DFT results

crystal & space group & method & result \\
\hline
C36H30Br2MnO2P2 & P1 & r2SCAN+rVV10 & magnetic polarization J 0.072 T \\
NiMnZr & Amm2, No. 38 & r2SCAN & magnetic polarization J 0.66 T; spin polarization at E$_F$ -12 % \\
HfZrCoIr & F-43m & r2SCAN & magnetic polarization J 0.30 T; spin polarization at E$_F$ 57 % \\
SnPuRbCl$_6$ & P312, No. 149 & r2SCAN+rVV10 & magnetic polarization J 0.19 T \\
EuY2TaO7 & Cmcm & r2SCAN & magnetic polarization J 0.48 T \\
PuRb$_2$Cs$_3$O$_6$ & C2/m, No. 12 & r2SCAN & magnetic polarization J 0.044 T \\
GaNi$_{16}$Sr$_2$ & R3m, No. 160 & r2SCAN & magnetic polarization J 0.39 T; spin polarization at E$_F$ -67 % \\
NiLaO$_3$ & P4/mbm, No. 127 & r2SCAN+U & magnetic polarization J 0.21 T; spin polarization at E$_F$ 100 % \\
W$_3$NpTl$_2$O$_{12}$ & R-3m, No. 166 & r2SCAN & magnetic polarization J 0.12 T \\
Sc$_2$Sb & P4/nmm, No. 129 & r2SCAN & magnetic polarization J 0.069 T; spin polarization at E$_F$ 11 % \\
UTl$_2$KBr$_6$ & R3, No. 146 & r2SCAN+U & magnetic polarization J 0.087 T \\
C$_4$H$_{14}$Br$_2$N$_2$NiO$_6$ & P2$_1$/c, No. 14 & r2SCAN+U+rVV10 & magnetic polarization J 0.084 T \\
Zn$_2$Ca$_6$N & Fm-3m, No. 225 & r2SCAN & magnetic polarization J 0.040 T; spin polarization at E$_F$ 9 % \\
Fe$_{11}$Si & Cmmm, No. 65 & r2SCAN & magnetic polarization J 2.35 T; spin polarization at E$_F$ -51 % \\
Ba4Rh3O10 & P21/c & r2SCAN & magnetic polarization J 0.14 T; spin polarization at E$_F$ -100 % \\
Mn$_4$NbZr & R3m, No. 160 & r2SCAN & magnetic polarization J 0.57 T; spin polarization at E$_F$ 26 % \\